First-principles data

Calculations on AlBN2 (space group R3m) with PBEsol on HSE06 bands+SOC yield a one-third of the trace of the electron mobility tensor at 300 K of 260.8 cm²/(V s), a μ<sub>e</sub>,ab (300 K) of 216.5 cm²/(V s), a 300 K electron mobility along the crystallographic c-axis of 349.5 cm²/(V s), a μ<sub>h</sub> (300 K, directional average) of 39.85 cm²/(V s), a hole mobility in the ab plane at 300 K of 54.03 cm²/(V s) and a hole mobility μ<sub>h</sub> along [001] at 300 K of 11.48 cm²/(V s).

Calculations on Y<sub>2</sub>ScCu<sub>3</sub> (space group P4/mmm, tetragonal) with WC (remark: doubtful: it includes the strain energy of another functional's geometry) yield a formation energy per atom of -0.2 eV per atom.

Calculations on MgAgCl<sub>3</sub> (space group R-3, rhombohedral) with DFT-LDA yield an elastic tensor component C<sub>33</sub> of 55.62 GPa, an elastic tensor component C<sub>44</sub> of 5.21 GPa, an isotropic Poisson ratio (VRH) of 0.413, a polycrystalline longitudinal sound velocity of 4.080 km/s, a transverse sound velocity v<sub>t</sub> of the polycrystalline aggregate of 1.571 km/s and a Θ<sub>D</sub> (elastic) of 193.8 K.

Calculations on TaNbSiC<sub>3</sub> (space group P3m1, trigonal) with HISS (remark: without LO-TO splitting) yield an ω<sub>max</sub>(Γ) of 777 cm⁻¹.